Calculated properties

[HISS] an O dangling bond (backed by one Al) near the interface of amorphous Al2O3 on monolayer MoS2, 0.3 Å into the amorphous Al2O3 from interface 2 (remark: one site in one model; a metastable level in HSE06; a nearby site is lower; a lower state of another sort isn't counted; includes a wider rearrangement of the stack; the carrier is trapped on other atoms nearby; not converged with the cell's size; the same calculation in HSE06 missed its lab check): trap level Et(0/-1) measured from EV of the MoS2 monolayer = 1.52 eV
[TASK] S vacancy near the interface of an amorphous HfO2 layer on a MoS2 monolayer, monolayer MoS2 side of interface 2, 1.5 Å in, site with 3 Mo neighbours (remark: one site in one model; a broken-symmetry spin state; the same calculation in HSE06 missed its lab check): trap level Et(0/-1) measured from EV of the MoS2 monolayer = 1.45 eV
[HISS] S vacancy with added 2 F near the interface of amorphous SiO2 on monolayer MoS2, within 1L MoS2, 1.5 Å away from interface no. 1 (remark: one site in one model; a metastable level in HSE06; the same calculation in HSE06 missed its lab check): trap level Et(+2/+1) measured from EV of the MoS2 monolayer = 0.32 eV
[HSE06+D3(BJ)] S monovacancy near the interface of h-BN-capped monolayer MoS2, monolayer MoS2 side of interface 2, 1.5 Å in, site with 3 Mo neighbours (remark: one site in one model; includes a wider rearrangement of the stack; not converged with the cell's size; this method missed its lab check): trap level Et(+1/0) measured from EV of the MoS2 monolayer = 0.07 eV, transition level below conduction band of monolayer MoS2 (+1/0) = 2.05 eV, transition level above valence band of h-BN (+1/0) = 0.47 eV, transition level below conduction band of h-BN (+1/0) = 5.06 eV